First-principles data

crystal & space group & case & method & result \\
\hline
TiCoPtGa intermetallic & I$\bar{4}$m2 & pressurized to 4 GPa & rMS-RPBEl & DOS within ~0.2 eV of E$_F$ 0.244 states/eV per atom; mean Fermi velocity ⟨v$_F$⟩ 2.833 10⁵ m/s \\
zirconium molybdenum sulfide ZrMoS$_4$ & Pm & +3% (001) biaxial strain, out-of-plane dimension fixed & r2SCAN meta-GGA & DOS within ~0.2 eV of E$_F$ 0.634 states/eV per atom \\
MoS$_3$ (molybdenum(VI) sulfide) & Imma & +1% (001) biaxial strain & DFT (PBEsol) & DOS within ~0.2 eV of E$_F$ 0.657 states/eV per atom; strain energy 1.956 meV per atom; average in-plane stress (tensile positive) 1.721 GPa \\
Ti4GeC2S & P-6m2 & on the lattice of Hf4GeC2S & HSEsol & DOS within ~0.2 eV of E$_F$ 0.403 states/eV per atom \\
ordered LaGa$_{0.5}$Al$_{0.5}$ & R3m & - & rVV10 & DOS within ~0.2 eV of E$_F$ 0.705 states/eV per atom; mean Fermi velocity ⟨v$_F$⟩ 3.524 10⁵ m/s \\
MgGa$_3$ intermetallic & Pm$\bar{3}$m & - & r2SCAN meta-GGA & DOS within ~0.2 eV of E$_F$ 0.327 states/eV per atom; free-carrier plasma energy averaged over all directions 9.775 eV; mean ρ$_0$ × λ over crystal directions 7.597 10⁻¹⁶ Ω m² \\
Ag$_3$Al intermetallic & P$\bar{6}$m2 & - & N12-SX & DOS within ~0.2 eV of E$_F$ 0.146 states/eV per atom \\
Li$_2$IrIn intermetallic & F$\bar{4}$3m & - & AM05 & DOS within ~0.2 eV of E$_F$ 0.309 states/eV per atom; mean Fermi velocity ⟨v$_F$⟩ 8.064 10⁵ m/s \\